Bi2Se2Te in R3m, 2D sheet, 1 layer | r2SCAN+D3(BJ) | cleavage energy 0.3 J/m2
Hg2CdS3 in Cc | Stillinger-Weber (force field) | volume 25 Å³/atom
GaAlPAs in P3m1, (11-20) surface, 7.8 Å film | DFT (PBEsol) | calculated smallest direct gap 1.688 eV
LaYPd6 in P4/mmm, Zr substituting for Y, 1 in 4 | SOGGA (remark: doubtful) | substitution energy -0.2 eV
americium diiodide (AmI2) in P21/c | r2SCAN meta-GGA (remark: doubtful: it includes the strain energy of another functional's geometry) | formation energy -1.7 eV/atom
Pt2Sn2S3Se5 in P3m1, iron replacing platinum (next to 6 Se), 1 in 6 | DFT-LDA | density of states within about 0.4 eV of the Fermi level 0.273 states/eV per atom | spin polarisation near the Fermi level -29.47 % | net spin moment of the cell 1.847 μB | largest spin moment on one atom 1.762 μB
Zn3SSeTe in Imm2, (100) slab, 4.0 Å film | DFT-LDA (remark: doubtful: it includes the strain energy of another functional's geometry) | surface energy 0.5 J/m2
FeIr2 in C2/m, (001) surface, 12.1 Å film | r2SCAN+rVV10 (remark: not the ground state) | density of states within about 0.2 eV of the Fermi level 0.971 states/eV per atom | spin polarisation near the Fermi level -4.35 % | largest spin moment on one atom 3.367 μB
Y8Sb3Te4 in C2/m, Se substituting for Te (site 3 of 3), 1 in 8 | r2SCAN+SOC (remark: doubtful: it includes the strain energy of another functional's geometry) | substitution energy -0.9 eV
ordered In0.5Ga0.5Se in P3m1, 2D sheet, 1 layer | r2SCAN+D3(BJ) | formation energy -0.6 eV/atom
TaZr2CrC4 in Cmmm, neutral carbon vacancy (next to 1 Cr, 1 Ta and 4 Zr), 32-atom cell | DFT (PBEsol) | density of states within about 0.4 eV of the Fermi level 0.367 states/eV per atom | spin polarisation near the Fermi level 26.13 % | net spin moment of the cell 7.129 μB | largest spin moment on one atom 1.803 μB
NbK3O2Se2 in Fmm2 | HSE06 hybrid DFT | formation energy -1.8 eV/atom
ordered In0.375Ga0.625P in Cm, neutral phosphorus-on-gallium antisite defect (site 2 of 5), 48-atom cell | HSE06 hybrid DFT | calculated widest gap near the Fermi level 0.490 eV | calculated gap between filled and empty levels 0.490 eV
stannite CZGS in I-42m, bismuth replacing germanium, 1 in 4 | HSE06 hybrid DFT (remark: doubtful: it includes the strain energy of another functional's geometry) | substitution energy 2.0 eV
NaPoSe2 in I41/amd, neutral Se-on-Na antisite, 32-atom cell, from the pure elements | HSE06 hybrid DFT (remark: doubtful: it includes the strain energy of another functional's geometry) | formation energy 4.0 eV
MoNi2Si2 in P4/mbm, neutral Ni-on-Mo antisite, 30-atom cell | mBEEF | density of states within about 0.4 eV of the Fermi level 0.267 states/eV per atom
Sn6AsTe3S2 in C2/m, (010) slab, 19.1 Å film | r2SCAN meta-GGA | surface energy 0.2 J/m2
Mg4CuGa in C2/c | DFT-LDA | density of states within about 0.4 eV of the Fermi level 0.368 states/eV per atom
Zn4CdSeTe4 in Imm2, (100) slab, 6.4 Å film | r2SCAN meta-GGA | ionization energy 5.6 eV
CoI3 in R-3, 2D sheet, 1 layer | r2SCAN+rVV10 | ionization energy 5.7 eV
BiIn2Sb3 in P-6m2 | r2SCAN meta-GGA | volume 29 Å³/atom
InIr4Sc5 in P4/mmm | PET-OMat-S (machine-learned potential) | bulk modulus 110 GPa
K2LaBiSe4 in P2/m | r2SCAN meta-GGA | density 4.888 g/cm³ | mean distance to the nearest neighbour 3.075 Å | lattice constant a 7.549 Å | lattice constant b 4.366 Å | lattice constant c 8.053 Å | β of the conventional cell 108.3 °
TlY2CsSe4 in P-6m2, (11-20) slab, 6.2 Å film | HSEsol | ionization energy 4.5 eV